DFT (r2SCAN) predicts that ThRuTe in F-43m has a ΔE_f of -0.8 eV/atom.
r²SCAN+rVV10 gives In₂BaO₄ in Fd3̄m, no. 227 a ΔE_f of -2.2 eV/atom.
r²SCAN+rVV10 gives Be3PoBr4 in P1 a ΔE_f of -0.8 eV/atom.
DFT (r2SCAN) predicts that BaCuGe in P-6m2 has a ΔE_f of -0.4 eV/atom.
rev-vdW-DF2 gives CuCaO₂ in Cmcm, no. 63 a ΔE_f of -1.9 eV/atom.
r²SCAN+rVV10 predicts that Lu₂CCl₂ in P3m1, no. 156 has a ΔE_f of -1.8 eV/atom.
r²SCAN+rVV10 predicts that YKTe₂ in R3̄m, no. 166 has a ΔE_f of -1.7 eV/atom.
r²SCAN+rVV10 gives GaSnO₄B in Pmc2₁, no. 26 a ΔE_f of -2.1 eV/atom.
DFT (r2SCAN) predicts that InNa₃K₂O₄ in Pnnm, no. 58 has a ΔE_f of -1.6 eV/atom.
r²SCAN+rVV10 gives SnPb₃Te₄ in R3̄m, no. 166 a ΔE_f of -0.4 eV/atom.
DFT (r2SCAN) predicts that Pb₂PdCs₄H₈ in P3̄m1, no. 164 has a ΔE_f of -0.2 eV/atom.
DFT (r2SCAN) gives stishovite (silica) in P4₂/mnm, no. 136 a ΔE_f of -2.9 eV/atom. In experiments on it, the formation enthalpy is -874.4 kJ/mol (stishovite, 298 K).
DFT (LDA) gives IrLa₂I in R3̄m, no. 166 a ΔE_f of -1.1 eV/atom.
r²SCAN+rVV10 gives AlAuGeSe₄ in I4̄, no. 82 a ΔE_f of -0.5 eV/atom.
DFT (PBEsol) gives Ga₂RuLi in Fm3̄m, no. 225 a ΔE_f of -0.3 eV/atom.
r²SCAN+rVV10 gives nickel(II) telluride in R3̄m, no. 166 a ΔE_f of -0.2 eV/atom. In experiments on NiTe (NiAs type, P63/mmc), the formation enthalpy is -37.6 kJ/mol (298 K).
DFT (r2SCAN) predicts that Ag₃K₂BH₄ in P3m1, no. 156 has a ΔE_f of -0.2 eV/atom.
r²SCAN+rVV10 gives GaInZn₄O₇ in P6₃/mmc, no. 194 a ΔE_f of -1.8 eV/atom.
r²SCAN+rVV10 predicts that ordered PdI₀.₅Cl₁.₅ in P1, no. 1 has a ΔE_f of -0.6 eV/atom.
r²SCAN+rVV10 gives YBr₃Cl₂O₄ in C2/m, no. 12 a ΔE_f of -0.8 eV/atom.
DFT (r2SCAN) predicts that phenakite (beryllium silicate) has a ΔE_f of -3.0 eV/atom. When Be2SiO4 (R-3) is measured, the formation enthalpy is -2159 kJ/mol (298 K).
hybrid DFT (HSE06) gives SnZr in F4̄3m, no. 216 a ΔE_f of 0.6 eV/atom.
BEEF-vdW gives GaInTeO₆ in P312, no. 149 a ΔE_f of -1.4 eV/atom.
DFT (r2SCAN) gives HgMnSrP₂ in P2₁/m, no. 11 a ΔE_f of -0.7 eV/atom.